crystal	functional	remark	adatom–surface-atom exchange energy [eV]
a single Cu adatom on Al(111) with Pd in a quarter of its top layer	r2SCAN+rVV10	the adatom is metastable, as it's lower once it enters or rearranges the surface; the adatom is partly embedded, or the surface buckles under it; probably depends on the cell's size; the added element's arrangement is assumed	-0.315